Simulation summary

PBEsol run on VWIrNi (Pmmm) finished: Poisson's ratio (Hill average) = 0.295, longitudinal speed of sound in a polycrystal = 5.608 km/s, transverse speed of sound in a polycrystal = 3.026 km/s, elastic Debye temperature = 426.2 K
HSE06 run on TiNiSi4 (P4/mmm, #123), +1.6% isotropic strain within the (100) plane finished: density of states within about 0.2 eV of the Fermi level = 0.289 states/eV per atom
r2SCAN run on SbBPAs (Pmm2, #25) finished: energy of formation = 0.08 eV/atom
HSE06 run on ScGeSbSe4 (R3m, #160) finished: calculated band gap = 0.47 eV